1. K3OBr (P4/mbm), (101) surface, 10.6 Å film: r²SCAN+D4 E_surf 0.38 J/m²
2. Pd7Fe5 (C2/m), (100) facet, d_slab = 19.8 Å: GGA-PBEsol E_surf 2.37 J/m²
3. VNbCSn (P-6m2), (11-20) facet, d_slab = 7.9 Å: r²SCAN+D3(BJ)-ATM E_surf 2.26 J/m²
4. Sn4CuCo (P4/mmm), (101) facet, d_slab = 14.4 Å: HSE12s (remark: doubtful: it includes the strain energy of another functional's geometry) E_surf 0.58 J/m²
5. CuNi2Zr (I4/mmm), (100) facet, d_slab = 3.8 Å: LDA (remark: doubtful: it includes the strain energy of another functional's geometry) E_surf 2.29 J/m²
6. LuLaO3 (P63/mmc), (11-20) facet, d_slab = 7.6 Å: SevenNet-l3i5 (machine-learned potential) E_surf 0.94 J/m²
7. Bi2ZnLa6 (P-62m), (10-10) facet, d_slab = 15.0 Å: HISS (remark: doubtful: it includes the strain energy of another functional's geometry) E_surf 0.71 J/m²
8. SrZrPd2 (P4/mmm), (110) surface, 7.2 Å film: HISS (remark: doubtful: it includes the strain energy of another functional's geometry) E_surf 0.84 J/m²
9. AlAu8 (I4/mmm), (101) facet, d_slab = 3.6 Å: HSEsol (remark: doubtful: it includes the strain energy of another functional's geometry) E_surf 1.24 J/m²
10. In2AlN3 (I-4m2), (100) surface, 10.1 Å film: GGA-PBEsol E_surf 1.68 J/m²
11. ZnCdS2 (Cm), (010) facet, d_slab = 9.8 Å: HISS (remark: doubtful: it includes the strain energy of another functional's geometry) E_surf 0.47 J/m²
12. CuPd2Pt (Cmcm), (001) facet, d_slab = 3.8 Å: r²SCAN E_surf 1.79 J/m²